First-principles data

According to rev-vdW-DF2//r2SCAN+rVV10, a neutral O atom on C's site in 4H-SiC(11-20):H surface (1.07 nm² cell) (remark: r2SCAN+rVV10 missed its lab check; includes a rearrangement of the surface; the dopant has lost some of that site's bonds) has a segregation energy from the fifth atomic layer to the fourth atomic layer (negative if favourable) of 0.07 eV.